DFT results

DFT-r2SCAN predicts that a bismuth-on-lead substitution (Bi_Pb) in PbSn2SSe2 (space group P3m1, no. 156) (1 out of 4) has a lattice constant a of 4.288 Å, a unit cell dimension c of 10.30 Å, an avg. dopant–NN distance (6 neighbors) of 2.949 Å and a volumetric strain based on volume per atom of -0.065 %.